Formula  Symmetry  Theory  Result
PtP2S6  R3, rhombohedral  r2SCAN+rVV10  rms displacement at 298 K (Pt, c) 0.101 Å; rms displacement at 298 K (Pt, perpendicular to c) 0.073 Å; rms displacement at 298 K (P, c) 0.105 Å; rms displacement at 298 K (P, perpendicular to c) 0.082 Å; rms displacement at 298 K (S, c) 0.123 Å; rms displacement at 298 K (S, perpendicular to c) 0.095 Å
wülfingite (ZnO2H2)  -  r²SCAN  rms displacement at 298 K (H, a) 0.152 Å; rms displacement at 298 K (H, b) 0.151 Å; rms displacement at 298 K (H, c) 0.172 Å
monoclinic K2TeCl6  -  r2SCAN+rVV10  rms displacement at 298 K (Te, a) 0.147 Å
Al2SrAs2O7  R32, rhombohedral  r²SCAN  rms displacement at 298 K (O, c) 0.118 Å; rms displacement at 298 K (O, perpendicular to c) 0.107 Å
CsV3O6(SeO3)2  P63  r²SCAN  rms displacement at 298 K (O, c) 0.113 Å; rms displacement at 298 K (O, perpendicular to c) 0.103 Å
SnZnCu2Se3S  Cm, monoclinic  r²SCAN  rms displacement at 298 K (Cu, a) 0.132 Å; rms displacement at 298 K (Cu, b) 0.128 Å; rms displacement at 298 K (Cu, c) 0.134 Å; rms displacement at 298 K (Zn, a) 0.114 Å; rms displacement at 298 K (Zn, b) 0.114 Å; rms displacement at 298 K (Zn, c) 0.113 Å
ZnCuAgGeTe4  I-4, tetragonal  r2SCAN+rVV10  rms displacement at 298 K (Ag, c) 0.166 Å; rms displacement at 298 K (Ag, perpendicular to c) 0.152 Å; rms displacement at 298 K (Cu, c) 0.130 Å; rms displacement at 298 K (Cu, perpendicular to c) 0.138 Å; rms displacement at 298 K (Zn, c) 0.135 Å; rms displacement at 298 K (Zn, perpendicular to c) 0.131 Å
V2NbO6  P1, triclinic  r2SCAN+U  rms displacement at 298 K (O, a) 0.081 Å; rms displacement at 298 K (O, b) 0.078 Å; rms displacement at 298 K (O, c) 0.076 Å
InAl4S7  Pmn21  r²SCAN  rms displacement at 298 K (In, a) 0.133 Å; rms displacement at 298 K (In, b) 0.155 Å; rms displacement at 298 K (In, c) 0.140 Å; rms displacement at 298 K (Al, a) 0.104 Å; rms displacement at 298 K (Al, b) 0.105 Å; rms displacement at 298 K (Al, c) 0.102 Å
CdCuAgGeSe4  I-4, tetragonal  r2SCAN+rVV10  rms displacement at 298 K (Ge, c) 0.104 Å; rms displacement at 298 K (Ge, perpendicular to c) 0.104 Å; rms displacement at 298 K (Se, c) 0.122 Å; rms displacement at 298 K (Se, perpendicular to c) 0.125 Å
HgC4N2H4Cl2  C2/m, monoclinic  r2SCAN+rVV10  rms displacement at 298 K (N, a) 0.155 Å; rms displacement at 298 K (N, b) 0.139 Å; rms displacement at 298 K (N, c) 0.182 Å; rms displacement at 298 K (H, a) 0.191 Å; rms displacement at 298 K (H, b) 0.194 Å; rms displacement at 298 K (H, c) 0.302 Å
Cu2Ge2AsP3  C2  r²SCAN  rms displacement at 298 K (Cu, a) 0.098 Å; rms displacement at 298 K (Cu, b) 0.102 Å; rms displacement at 298 K (Cu, c) 0.095 Å; rms displacement at 298 K (Ge, a) 0.095 Å; rms displacement at 298 K (Ge, b) 0.093 Å; rms displacement at 298 K (Ge, c) 0.093 Å
MoInMg2O6  P1, triclinic  r2SCAN+U  rms displacement at 298 K (Mo, a) 0.057 Å; rms displacement at 298 K (Mo, b) 0.056 Å; rms displacement at 298 K (Mo, c) 0.057 Å; rms displacement at 298 K (O, a) 0.072 Å; rms displacement at 298 K (O, b) 0.074 Å; rms displacement at 298 K (O, c) 0.077 Å
Al2MnSe3S  P1, triclinic  r²SCAN  rms displacement at 298 K (Se, a) 0.105 Å; rms displacement at 298 K (Se, b) 0.107 Å; rms displacement at 298 K (Se, c) 0.109 Å; rms displacement at 298 K (S, a) 0.109 Å; rms displacement at 298 K (S, b) 0.105 Å; rms displacement at 298 K (S, c) 0.100 Å
Al2AsP  P-4m2, tetragonal  r²SCAN  rms displacement at 298 K (Al, c) 0.086 Å; rms displacement at 298 K (Al, perpendicular to c) 0.086 Å; rms displacement at 298 K (As, c) 0.080 Å; rms displacement at 298 K (As, perpendicular to c) 0.081 Å; rms displacement at 298 K (P, c) 0.081 Å; rms displacement at 298 K (P, perpendicular to c) 0.080 Å
Cd2OS  Cmc21  r²SCAN  rms displacement at 298 K (Cd, a) 0.119 Å; rms displacement at 298 K (Cd, b) 0.116 Å; rms displacement at 298 K (Cd, c) 0.135 Å; rms displacement at 298 K (O, a) 0.123 Å; rms displacement at 298 K (O, b) 0.107 Å; rms displacement at 298 K (O, c) 0.120 Å